Simulation summary

| compound | symmetry | system | method | remark | result |
|---|---|---|---|---|---|
| MnNi$_{4}$Ge$_{6}$ | I$\bar{4}$2m | - | vdW-DF-cx | doubtful: it includes the strain energy of another functional's geometry | formation energy -0.12 eV/atom |
| TiWMoCo | Imm2 | fixed TiNbMoCo cell | LDA | - | magnetic moment 0.05 Bohr magnetons per atom |
| As$_{8}$O$_{8}$Te$_{3}$S | P4/mmm | - | HSE06 | doubtful: it includes the strain energy of another functional's geometry | formation energy -0.27 eV/atom |
| Ti$_{4}$Al | I4/mmm | - | PBEsol | - | formation energy -0.14 eV/atom |
| bismuth oxysulfide (Bi$_{2}$O$_{2}$S) | Pnnm | +1.5% equibiaxial strain in (100) | PET-OMat-S (machine-learned potential) | - | atomic volume 18.7 Å^3/atom |
| Ge$_{9}$C | I$\bar{4}$ | - | OFR2 | - | formation energy 0.15 eV/atom |
| cubic strontium molybdate(IV) | - | - | r2SCAN | - | atomic volume 12.5 Å^3/atom |
| Ga2AlN2P | Imm2 | -0.5% biaxial strain in the (010) plane | PET-MAD-S 1.6 (machine-learned potential) | - | E$_{strained}$ − E$_{unstrained}$ 0.667 meV atom⁻¹; direction-averaged in-plane stress σ$_{ip}$ (positive for tension) -1.525 GPa |